Calculations on one added water molecule (whole or as two hydroxyls) in amorphous InGaZnO4 (cooled at 3 K/ps) (at a site beside a void where it rests at charge 0 as two hydroxyls, with O bonded to In at 2.18 Å, In at 2.31 Å, Zn at 2.38 Å, and O bonded to Zn at 2.05 Å, In at 2.12 Å, In at 2.38 Å) with DD-PBE0 (remark: a learned potential made the glass; not checked against measurements, and a related check on crystals missed; one site in one model) yield an energy of the dissociated state (two OH groups) relative to the molecular state of -0.19 eV.